Calculated properties

formula & symmetry & method & remark & result & lab value \\
\hline
Cd3HgTe4 & Amm2 & LDA & doubtful: the gap is so narrow that the bands may be crossed or inverted & calculated band gap 0.14 eV & Cd0.75Hg0.25Te (alloy, F-43m): optical gap = 1.03 eV (film, electrodeposited, annealed at 300 C, optical absorption) \\
BaSrMgGa$_{2}$P$_{4}$ & Cm & mBEEF & doubtful: it includes the strain energy of another functional's geometry & energy of formation -0.81 eV per atom & - \\